Rh5GaS8 (F222), N substituting for S (next to 1 Ga and 3 Rh), 1 in 16 by PBEsol => DOS near E_F (about ±0.4 eV) 0.437 states/eV per atom
Ti4CuAl (P4/mmm), neutral Ti-on-Cu antisite, 24-atom cell by r2SCAN => DOS near E_F (about ±0.4 eV) 0.950 states/eV per atom
NbHf4C2N3 (Cm), silicon dopant on a carbon site (site 1 of 2), 1 in 6 by HSE06 => DOS near E_F (about ±0.4 eV) 0.225 states/eV per atom
Cu3Au-type Pt3Ti, tin dopant on a platinum site, 1 in 24 by r2SCAN => DOS near E_F (about ±0.4 eV) 0.890 states/eV per atom
Cu19Ag (P-1) by r2SCAN => DOS near E_F (about ±0.4 eV) 0.282 states/eV per atom
Ni2PtPdSi4 (Pm) by PBEsol => DOS near E_F (about ±0.4 eV) 0.306 states/eV per atom, G_Hill 79.62 GPa, Young's modulus (Voigt–Reuss–Hill average) 209.0 GPa, max. Γ phonon freq. (computed cell) 410.0 cm^-1, enthalpy of mixing ΔH_mix from the P21/m end members PtNiSi2 and PdNiSi2 0.529 meV per atom, isotropic Poisson ratio (VRH) 0.313
Ni4Pt3Ge4 (P3m1), neutral platinum-site vacancy (14-fold site), 33-atom cell by r2SCAN => DOS near E_F (about ±0.4 eV) 0.470 states/eV per atom
AlCo5MoTa (Amm2), neutral aluminum-on-cobalt antisite defect (site 3 of 3), 32-atom cell by r2SCAN+rVV10 => DOS near E_F (about ±0.4 eV) 0.788 states/eV per atom
TiMoSe3Te (P3m1), As substituting for Se (site 2 of 3), 1 in 12 by optB88-vdW => DOS near E_F (about ±0.4 eV) 0.514 states/eV per atom
A15 PtV3 (Pm-3n), iron dopant on a platinum site, 1 in 8 by HSE06 => DOS near E_F (about ±0.4 eV) 0.751 states/eV per atom
CaAu6Zn6 (P6/mmm) by PBEsol => DOS near E_F (about ±0.4 eV) 0.329 states/eV per atom
PtIr5Mo2 (Amm2), tungsten dopant on a molybdenum site (site 2 of 2), 1 in 8 by GAM => DOS near E_F (about ±0.4 eV) 0.789 states/eV per atom
Rh2NpGe2 (I4/mmm) by r2SCAN-L => DOS near E_F (about ±0.4 eV) 0.774 states/eV per atom, DOS spin polarization near E_F 37.95 %, largest single-site spin moment (m_max) 3.913 μ_B
Rh2YAs2 (P4/nmm), neutral rhodium interstitial, 30-atom cell by r2SCAN => DOS near E_F (about ±0.4 eV) 0.514 states/eV per atom
Sn2LaBa3O9 (P-3m1) by vdW-DF2 => DOS near E_F (about ±0.4 eV) 0.723 states/eV per atom
Sn2InAl2PtSr3 (Amm2) by PBEsol => DOS near E_F (about ±0.4 eV) 0.445 states/eV per atom, enthalpy of mixing ΔH_mix from the P-62m end members Sr3PtIn3Sn2 and Sr3PtAl3Sn2 0.028 meV per atom
Ga2NiCo2IrMn2 (P-4m2) by PBEsol => DOS near E_F (about ±0.4 eV) 0.545 states/eV per atom, DOS spin polarization near E_F 29.97 %, largest single-site spin moment (m_max) 3.008 μ_B
TaPt2 (Immm), neutral Ta vacancy, 27-atom cell by r2SCAN+SOC => DOS near E_F (about ±0.4 eV) 0.538 states/eV per atom
ZrHfCS (P-3m1), neutral hafnium-site vacancy, 32-atom cell by HSE06 => DOS near E_F (about ±0.4 eV) 0.208 states/eV per atom
AuLaSrGe (F-43m), neutral nitrogen interstitial, 32-atom cell by HSE06 => DOS near E_F (about ±0.4 eV) 0.200 states/eV per atom
InBP2 (R3m), gallium dopant on an indium site (site 2 of 2), 1 in 8 by OFR2 => DOS near E_F (about ±0.4 eV) 0.068 states/eV per atom
In12PtPdCa2 (I4/mmm) by r2SCAN => DOS near E_F (about ±0.4 eV) 0.306 states/eV per atom, enthalpy of mixing ΔH_mix from the P4/mmm end members CaPdIn6 and CaPtIn6 1.099 meV per atom
SnNi8La3 (Cm) by MVS => DOS near E_F (about ±0.4 eV) 0.740 states/eV per atom
Hf2TaSn2Se10 (C2/m), neutral Sn interstitial, 45-atom cell by PBEsol (remark: doubtful: the cells may differ in a second way, such as a distortion that only some of them made, so their differences needn't come from the stated change) => DOS near E_F (about ±0.4 eV) 0.242 states/eV per atom
InCoRhSc (F-43m), gallium dopant on an indium site, 1 in 8 by optB88-vdW => DOS near E_F (about ±0.4 eV) 0.479 states/eV per atom
AuPd (C2/m), neutral palladium-site vacancy, 36-atom cell by HSE06 => DOS near E_F (about ±0.4 eV) 0.452 states/eV per atom
CoSc2Si2 (C2/m) by r2SCAN+SOC => DOS near E_F (about ±0.4 eV) 0.645 states/eV per atom
VIr7 (Fm-3m), neutral V-on-Ir antisite (next to 10 Ir and 2 V), 32-atom cell by r2SCAN+D3(BJ) => DOS near E_F (about ±0.4 eV) 0.799 states/eV per atom
Pd2PtY3Mg3 (P31m), tin dopant on a magnesium site, 1 in 9 by HISS => DOS near E_F (about ±0.4 eV) 0.527 states/eV per atom
Cr4Fe5 (I4/mmm), V substituting for Cr, 1 in 12 by r2SCAN+rVV10 (remark: doubtful) => DOS near E_F (about ±0.4 eV) 0.595 states/eV per atom, DOS spin polarization near E_F 10.84 %, net spin magnetic moment per cell 35.1 μ_B, largest single-site spin moment (m_max) 2.638 μ_B
HgAgF6 (P-1), neutral mercury interstitial, 32-atom cell by SOGGA11 (remark: doubtful: the average over energy may be far from the value at the Fermi level itself, and can even change the other way) => DOS near E_F (about ±0.4 eV) 0.246 states/eV per atom
Sr2Rh4Sn3Bi (P-4m2), neutral Sn vacancy (4-fold site), 30-atom cell by HSEsol => DOS near E_F (about ±0.4 eV) 0.462 states/eV per atom